amorphous SiO2 with 4.1 F per nm², etch step (*O)SiF3 + Cl2(g) → *OCl + SiClF3(g) (Cl2 breaking the last Si-O back bond; once the site has reacted with 1 HF), at a site where one Si atom starts bonded to F at 1.56, F at 1.56, F at 1.57, O at 1.60 Å, 1.45 nm² cell / rev-vdW-DF2//r2SCAN+rVV10 (remark: not checked against measurements; one patch of a glass that a learned potential made; one site of one small amorphous model; the surface is metastable, as it has a lower form) / adsorption energy before reaction (negative if bound) -0.17 eV / ΔE_rxn (separated reactants → separated products) 1.32 eV / energy of reaction at the most favorable site found, from isolated reactants to desorbed products 1.19 eV / energy change from the separated reactants to the products as adsorbed, desorption not included 1.05 eV / E_des of the gaseous product 0.27 eV
(111)-oriented germanium in which every top surface atom carries one H atom, etch step (*Ge)3Ge(CH3) + H2O(g) → (*Ge)2Ge(CH3)(OH) + *GeH (H2O breaking the Ge-Ge back bond), periodic slab with a lateral area of 1.25 nm² / RPBE//r2SCAN+rVV10 (remark: not checked against measurements) / reactant adsorption energy (negative if bound) 0.04 eV / energy of the product state with respect to the non-interacting reactants 1.48 eV